First-principles data

1. YCs2Sb4O12F (No. 148): HSEsol net magnetic moment μ 0.00 Bohr magnetons per atom
2. AlScCa2O5 (No. 62): HSE06 net magnetic moment μ 0.00 Bohr magnetons per atom
3. Cu8Al (P-31m): r²SCAN net magnetic moment μ 0.00 Bohr magnetons per atom
4. YRbSeS (No. 160): HSE06+D3 net magnetic moment μ 0.00 Bohr magnetons per atom
5. H12O3Cd3Cl4I6F2 (No. 8): r²SCAN net magnetic moment μ 0.00 Bohr magnetons per atom
6. Zr6B4AsN3 (No. 187): r²SCAN net magnetic moment μ 0.00 Bohr magnetons per atom
7. ZnMg4Ca (No. 187): revTPSS net magnetic moment μ 0.00 Bohr magnetons per atom
8. InZnAsTe (No. 31): r2SCAN+rVV10 net magnetic moment μ 0.00 Bohr magnetons per atom
9. Sc2TaAgC2 (P63/mmc): r²SCAN (remark: the magnetic order is undecided) net magnetic moment μ 0.07 Bohr magnetons per atom
10. BeRb2SiO4 (No. 186): r²SCAN net magnetic moment μ 0.00 Bohr magnetons per atom
11. Ba2As2O7 (Pnma): HSE06 net magnetic moment μ 0.00 Bohr magnetons per atom
12. Ca4Ni3O12 (No. 2): r2SCAN+U+rVV10 net magnetic moment μ 0.00 Bohr magnetons per atom